Computed values

hybrid DFT (HSE06) run on monoclinic SrCO3(010) slab (space group P2_1/m), film thickness 10.1 Å finished: electron affinity = 1.57 eV
rVV10 run on monoclinic NbW4S5Se5 (space group Cm), two-dimensional (2D) nanosheet, 2 monolayers (remark: doubtful: the average over energy may be far from the value at the Fermi level itself, and can even change the other way) finished: density of electronic states g(E) within roughly 0.2 eV on either side of the Fermi level = 0.312 states/eV per atom
N12 run on CuGa2Te4 (space group I-42m), neutral Cu vacancy, 35-atom cell finished: density of electronic states g(E) within roughly 0.4 eV on either side of the Fermi level = 0.356 states/eV per atom
hybrid DFT (HSE06) run on tetragonal Sr2PtZn7 (space group P-4m2) finished: density of electronic states g(E) within roughly 0.4 eV on either side of the Fermi level = 0.396 states/eV per atom
DFT (r2SCAN) run on YTi2Co3 (space group P4/mmm), Sc substituting for Ti, 1 in 8 finished: density of electronic states g(E) within roughly 0.4 eV on either side of the Fermi level = 0.438 states/eV per atom, degree of spin polarisation around EF = 44.36 %, M_tot per cell = 8.234 μB, largest local spin magnetic moment μ_spin = 1.340 μB
hybrid DFT (HSE06) run on La3Bi2S (space group P-3m1), (11-20) surface, 6.7 Å film finished: calculated electronic band gap = 0.00 eV
PET-OMat-S (machine-learned potential) run on tetragonal CaMg4La5 (space group P4/mmm) (remark: without LO-TO splitting) finished: top zone-centre optical mode = 196 cm^-1
rSCAN run on hexagonal CsRbMn2Br6 (space group P-6m2) (remark: not the ground state) finished: largest local spin magnetic moment μ_spin = 4.396 μB
r2SCAN+rVV10 run on stibnite Sb2S3 (space group Pnma), Ni_Sb (5-fold site), site fraction 1/16 finished: M_tot per cell = 1 μB, largest local spin magnetic moment μ_spin = 0.712 μB
hybrid DFT (HSE06) run on orthorhombic Cd3Se2Te(010) slab (space group Imm2), film thickness 13.2 Å finished: average nearest-neighbor distance ⟨dNN⟩ = 2.651 Å, separation of the film's two opposite outermost atomic planes = 11.48 Å, minimum interatomic distance = 2.600 Å
PET-OMat-S (machine-learned potential) run on SrPdIn (space group Pnma), (001) surface, 12.7 Å film finished: surface energy = 0.68 J/m²
MS-B86bl run on WReS2Se2 (space group Cm) finished: density of electronic states g(E) within roughly 0.2 eV on either side of the Fermi level = 0.436 states/eV per atom